DFT results

PtMo5Nb6 (Immm), (001) face, 20.3 Å film by r2SCAN meta-GGA -> γ_surf 3.0 J/m²
ordered Cd0.8Zn0.2Te (Cm), (010) face, 6.8 Å film by HSE06 hybrid DFT -> EA 3.4 eV
CuAgY (I4mm) by LDA (VWN) -> density of states N(E) averaged over approximately E_F ± 0.2 eV 0.438 states/eV per atom, mean carrier speed at the Fermi energy 5.577 10⁵ m/s
Sr2Mg5Si3 (Cmm2), K substituting for Sr (12-fold site), 1 in 6 by r²SCAN+SOC -> density of states N(E) averaged over approximately E_F ± 0.4 eV 0.262 states/eV per atom
W4ReMo3Sn4 (Amm2) by DFT (PBEsol) -> bulk modulus 169 GPa
rock-salt CdO, Se_{Cd} defect, 1 in 16 by MS1 -> density of states N(E) averaged over approximately E_F ± 0.4 eV 0.066 states/eV per atom
ordered ZrBr1.5Cl1.5 (P-62m), I_{Cl} defect, 1 in 9 by DFT-LDA (remark: doubtful: the cells may differ in a second way, such as a distortion that only some of them made, so their differences needn't come from the stated change) -> computed largest gap near E_F 1.155 eV, computed HOMO-LUMO gap 0.016 eV
GaAgTe2 (R3m), (11-20) face, 4.4 Å film by HSE06 hybrid DFT (remark: doubtful: it includes the strain energy of another functional's geometry) -> γ_surf 0.1 J/m²
ordered Mg0.4Cd0.6S0.2Te0.8 (Cm) by HISS+SOC -> computed minimum vertical band gap 2.157 eV
Sr2TeH2 (I4/mmm) by DFT (PBEsol) -> lowest zone-center optical phonon frequency (negative if imaginary) 89.36 cm⁻¹
Sc3Te4 (C2/m), (001) surface, 18.8 Å film by HSE06 hybrid DFT -> E_vac − E_F 4.5 eV
hexagonal WC (P-6m2), vanadium substituting for W, 1 in 18 by HSE06 hybrid DFT -> density of states N(E) averaged over approximately E_F ± 0.4 eV 0.149 states/eV per atom
Pd2BaGe (P6_3/mmc), neutral Pd_{Ge} defect, 32-atom cell, from the pure elements by DFT-LDA (remark: doubtful: it includes the strain energy of another functional's geometry) -> ΔE_f 1.0 eV
CsSrBiBr6 (P312), (11-20) surface, 11.5 Å film by DFT (PBEsol) -> mean NN distance 2.901 Å, film thickness t from the outermost nuclear positions 10.85 Å, minimum nearest-neighbour distance 2.675 Å
MoW2Ta3 (P2/m) by EAM (force field) -> lowest zone-center optical phonon frequency (negative if imaginary) 79.32 cm⁻¹
CuPd5As (P4/mmm), neutral Cu_{Pd} defect (12-fold site), 28-atom cell by r2SCAN meta-GGA -> mean radial displacement of the defect's first coordination shell (positive outward) -0.030 Å, largest displacement of a host atom 0.061 Å
CuCrBa4F12 (C2/m) by HSE06 hybrid DFT (remark: doubtful: two programs disagree under PBEsol) -> max. atomic spin moment m_s 2.858 μ_B
ordered Sn0.5Si0.4Ge0.1 (Cm) by r2SCAN meta-GGA -> formation energy 0.1 eV/atom
ordered In0.6Ga0.4P (I-4m2), (100) face, 8.0 Å film by HSE06 hybrid DFT -> EA 3.7 eV
AlAuScLi (F-43m), (110) face, 6.8 Å film by DFT-LDA -> E_vac − E_F 3.3 eV
ordered CdSe0.5Te0.5 (P3m1), Bi_{Cd} defect (next to 1 Se and 3 Te), 1 in 16 by HSE06 hybrid DFT (remark: doubtful: it includes the strain energy of another functional's geometry) -> substitutional energy 2.5 eV
SnPb6SSe6 (Cm), neutral Va_{Se} defect (site 2 of 6), 42-atom cell, from the pure elements by DFT (PBEsol) -> ΔE_f 2.2 eV
HfPd9Bi2 (P4/mmm), neutral Pd vacancy (site 4 of 4), 24-atom cell by DFT (PBEsol) -> density of states N(E) averaged over approximately E_F ± 0.4 eV 0.494 states/eV per atom
Pd3NiSn6 (P21/c), neutral Sn interstitial, 40-atom cell, from the pure elements by r2SCAN meta-GGA -> ΔE_f 0.9 eV
CaBe2Ge2-type Ni2CeAs2, (100) face, 6.3 Å film by optPBE-vdW -> density of states N(E) averaged over approximately E_F ± 0.2 eV 2.002 states/eV per atom
SnNiPdZr (F-43m) by r2SCAN meta-GGA -> density of states N(E) averaged over approximately E_F ± 0.2 eV 0.481 states/eV per atom, mean carrier speed at the Fermi energy 4.365 10⁵ m/s
Y3MoC3 (Cmcm), neutral Y vacancy (site 1 of 2), 28-atom cell by DFT-LDA -> density of states N(E) averaged over approximately E_F ± 0.4 eV 0.273 states/eV per atom
BiKS2 (P-3m1), (10-10) face, 7.0 Å film by r2SCAN meta-GGA -> mean NN distance 2.725 Å, film thickness t from the outermost nuclear positions 5.528 Å, minimum nearest-neighbour distance 2.539 Å
MgAuBiTe3 (P21/m) by TM -> density of states N(E) averaged over approximately E_F ± 0.4 eV 0.226 states/eV per atom
Bi2Te2Se (P2_1/m) by DFT (PBEsol) -> average volume per atom 32 Å³/atom
NdSeF (P4/nmm), neutral Va_{Nd} defect, 24-atom cell, from the pure elements by r2SCAN meta-GGA (remark: doubtful: the cell isn't fully relaxed) -> ΔE_f 9.5 eV
CuScY, (110)-oriented film, about 12 Å thick (on the ordered crystal's own axes), with Ag for the outermost Cu by BLYP -> E_vac − E_F 2.3 eV